First-principles data

Q: What does DFT-PBEsol give for the Zr_Eu defect in EuIrAl4Si2 [P4/mmm] (1-in-4 replacement)?
A: The cell length a is 4.148 Å, the lattice parameter c is 8.195 Å and the change in cell volume per atom is -0.794 %.